Calculated properties

1. Al in the symmetric tilt Σ3(112)/[11̄0] GB of fcc Rh, solute replacing Rh at 1.4 Å from the GB plane, coverage of 1 atom per 0.71 nm²: r2SCAN meta-GGA (remark: this method missed its lab check) energy change on moving the solute from a substitutional site in bulk Rh to the segregation site -0.09 eV